Within r2SCAN+rVV10, C2/m Ga4GeO8(001) on F-43m InP(110) is found to have a work of separation of 0.736 J/m², a shortest distance across of 1.66 Å and an interface dipole of 0.783 eV.

rhombohedral Ti$_{8}$C$_{5}$(0001) on top of rhombohedral Sb$_{2}$TeSe$_{2}$(0001) was studied in r2SCAN+rVV10 (remark: this method failed a lab check: work of separation), where its work of separation equals 2.67 J/m².

perovskite YScO$_{3}$(110) on top of orthorhombic BiVO$_{4}$(010) was studied in r2SCAN+rVV10, where its work of separation equals 1.43 J/m², its shortest distance across equals 1.80 Å and its interface dipole equals -0.464 eV.

body-centered tetragonal In(110) on top of HfO$_{2}$(010) [Pbca], lattice match 2 was studied in r2SCAN+rVV10 (remark: this method failed a lab check: work of separation), where its work of separation equals 0.758 J/m².

orthorhombic HfSi(110) on top of tetragonal BaCu$_{2}$O$_{2}$(001), lattice match 2 was studied in r2SCAN+rVV10 (remark: this method failed a lab check: work of separation), where its work of separation equals 2.20 J/m².

Within r2SCAN+rVV10, tetragonal Ta$_{2}$Si(101) on top of fcc Cu(100), lattice match 2 is found to have a work of separation of 3.85 J/m², a shortest distance across of 2.33 Å and a contact potential of -0.551 eV.

Ag(111)/Ti-terminated Ti$_{3}$SiC$_{2}$(0001) was studied in r2SCAN+rVV10, where its work of separation equals 3.22 J/m², its work of adhesion (at most twice the metal's surface energy) equals 2.48 J/m², its contact angle equals 0 degrees and its spacing equals 2.43 Å.

Within r2SCAN+rVV10, I-42m Cu2CdGeTe4(001) on I4/mmm Ba3In2O6(001) is found to have a work of separation of 0.735 J/m², a shortest distance across of 1.93 Å and an interface dipole of 1.52 eV.

Within r2SCAN+rVV10, tetragonal Cr$_{5}$B$_{3}$(001) on top of fcc Au(111), lattice match 3 is found to have a work of separation of 3.73 J/m², a shortest distance across of 2.55 Å and a contact potential of -0.703 eV.

cubic BaSnO$_{3}$(110) on top of cubic ZnSe(110) was studied in r2SCAN+rVV10, where its work of separation equals 1.19 J/m², its shortest distance across equals 1.99 Å and its interface dipole equals -1.13 eV.

Within r2SCAN+rVV10, tetragonal TaO$_{2}$(100) on top of tetragonal Nb$_{3}$B$_{2}$(110) is found to have a work of separation of 2.63 J/m², a shortest distance across of 1.96 Å and a contact potential of -0.489 eV.

Fd-3m Si(110) on P212121 BaSiO3(001) was studied in r2SCAN+rVV10, where its work of separation equals 0.941 J/m², its shortest distance across equals 1.78 Å and its interface dipole equals 3.32 eV.

P-4m2 InGaAs2(112) [zincblende (110)] on P-3m1 MgBr2(0001) was studied in r2SCAN+rVV10, where its work of separation equals 0.176 J/m², its shortest distance across equals 3.61 Å and its interface dipole equals 0.125 eV.

β-Ta$_{2}$N(0001) on top of tetragonal WSi$_{2}$(110) was studied in r2SCAN+rVV10, where its work of separation equals 5.33 J/m², its shortest distance across equals 2.50 Å and its contact potential equals 0.660 eV.

Within r2SCAN+rVV10, MAX-phase V$_{2}$GaC(0001) on top of hexagonal V$_{2}$AlC(0001), lattice match 2 is found to have a work of separation of 5.55 J/m², a shortest distance across of 2.41 Å and a contact potential of -0.00255 eV.

Within r2SCAN+rVV10, fcc Al(111) on top of hexagonal Ba$_{4}$Ta$_{2}$O$_{9}$(0001) (remark: this method failed a lab check: work of separation) is found to have a work of separation of 0.225 J/m².